Computed values

BaAl2Ga2O7 in P63/m by TPSS (remark: doubtful: it includes the strain energy of another functional's geometry) -> energy of mixing from BaGa4O7 and BaAl4O7 in the P63/m structure 20.36 meV/atom